DFT results

Calculations on Fm-3m BaTe (100) on an I4/mcm BaTe₂ (112) substrate with r2SCAN+rVV10 with HSE06 band edges yield a band offset VBM(film) − VBM(substrate) of -0.683 eV and a band offset CBM(film) − CBM(substrate) of 0.281 eV.
With r2SCAN+rVV10 with HSE06 band edges, we obtain for F-43m AlP (110) on a P2₁ Te₂O₅ (001) substrate a band offset VBM(film) − VBM(substrate) of 2.42 eV and a band offset CBM(film) − CBM(substrate) of 1.35 eV.
With r2SCAN+rVV10, we obtain for Fm-3m NaH(100) on P4/nmm BaHCl(001) a W_sep of 0.210 J m-2, a shortest interfacial contact distance of 2.77 Å and an interfacial dipole of -0.513 eV.
With r2SCAN+rVV10 with HSE06 band edges, we obtain for P-3m1 ThCu₂P₂ (0001) on a R-3m Bi₂Te₃ (0001) substrate a band offset VBM(film) − VBM(substrate) of 0.641 eV and a band offset CBM(film) − CBM(substrate) of 0.728 eV.
With r2SCAN+rVV10, we obtain for Pnma Co₂Si (101)/Cmcm ScGe (010) a W_sep of 3.04 J m-2, a shortest interfacial contact distance of 2.34 Å and a contact potential across the interface of 2.20 eV.
Calculations on a WSSe/TiNBr van der Waals heterostructure with HSE06 with r2SCAN's spin-orbit shift (remark: unreliable, as it has next to no gap) yield a calculated energy gap of the bottom layer of 1.60 eV and a calculated energy gap of the top layer of 1.90 eV.
With r2SCAN+rVV10, we obtain for Fm-3m PtSn2(111) on P63/mmc Ti3Al(0001) a W_sep of 2.52 J m-2, a shortest interfacial contact distance of 2.59 Å and a contact potential across the interface of -0.0718 eV.
With r2SCAN+rVV10 with HSE06 band edges, we obtain for P21/c NdS2(100) on P63/mmc MoSe2(0001) (remark: 4f levels left out) a band offset VBM(film) − VBM(substrate) of -0.597 eV and a band offset CBM(film) − CBM(substrate) of -0.982 eV.
With r2SCAN+rVV10 with HSE06 band edges, we obtain for Pa-3 SrN₂O₆ (111) on a Pn-3m Cu₂O (111) substrate, fit 2 a band offset VBM(film) − VBM(substrate) of -4.24 eV and a band offset CBM(film) − CBM(substrate) of -0.414 eV.
Calculations on Fm-3m LaTe (100)/I-42d CuBS₂ (110) with r2SCAN+rVV10 (remark: this method failed a lab check: work of separation) yield a W_sep of 0.797 J m-2.
With r2SCAN+rVV10, we obtain for C2/m CuAl (001)/Pm-3m KMnF₃ (100) (remark: this method failed a lab check: work of separation) a W_sep of 1.06 J m-2.
With r2SCAN+rVV10 with HSE06 band edges, we obtain for Fm-3m Au(111) on I-42d ZnCN2(110) (remark: this method failed a lab check: a barrier's change between two metals on one substrate) an n-type Schottky barrier of 3.27 eV and a p-type Schottky barrier of 1.65 eV.